First-principles data

We ran r2SCAN+rVV10 on C2H2 adsorbed on bare Ge(100), with buckled dimers (p(2×2)) (coverage 0.78 per nm², intact) and found that its shortest bond from adsorbate C to surface Ge is 1.97 Å, its largest change in C-C bond length on adsorption is 0.142 Å and its largest change in C-H bond length on adsorption is 0.027 Å.
When CH2 adsorbate on dimerized Si0.5Ge0.5(100), 2×1 reconstruction, every dimer atom carrying exactly one H (molecular adsorption, coverage 0.82 nm⁻²) is calculated with r2SCAN+rVV10 (remark: one random arrangement of the alloy; at best metastable, as a reacted form is lower in r2SCAN+rVV10; a bond of the surface opens), the shortest bond from adsorbate C to surface Ge is 1.99 Å, the shortest bond from adsorbate C to surface Si is 1.89 Å and the largest change in C-H bond length on adsorption is 0.018 Å.